At the r²SCAN+rVV10 level, Ba6SbSe4 (#63) shows a density of states at the Fermi level of 0.12 per eV per atom.

According to r2SCAN, Dy2Tl (#59) has a density of states at the Fermi level of 0.46 per eV per atom.

According to r2SCAN, La2YCo2 (#15) has a density of states at the Fermi level of 0.68 per eV per atom.

At the r2SCAN level, Sc4Mo2In3C3 (#15) shows a density of states at the Fermi level of 0.34 per eV per atom.

According to r2SCAN, ScCo2Sn (#194) has a density of states at the Fermi level of 0.48 per eV per atom.

According to r2SCAN, CaAu2Zn3 (#191) has a density of states at the Fermi level of 0.37 per eV per atom.

At the r2SCAN level, Ba2CaAsO6 (Fm-3m) shows a density of states at the Fermi level of 0.52 per eV per atom.

At the r2SCAN level, BaIrAs2 (#63) shows a density of states at the Fermi level of 0.35 per eV per atom.